hcp silver, (0001) facet, 4.7-Å-thick slab by WC -> electronic density of states near the Fermi level (within about 0.2 eV) 0.296 states/eV per atom
In₃Sn in Cm, no. 8, (010) facet, 8.3-Å-thick slab by PBE -> electronic density of states near the Fermi level (within about 0.2 eV) 0.266 states/eV per atom
ZrNiGe2 in Pmn21, (100) surface, 3.9 Å film by RPBE -> electronic density of states near the Fermi level (within about 0.2 eV) 0.592 states/eV per atom
BaNi₂As₂ in C2/m, no. 12, (001) facet, 7.9-Å-thick slab by PBE -> electronic density of states near the Fermi level (within about 0.2 eV) 0.535 states/eV per atom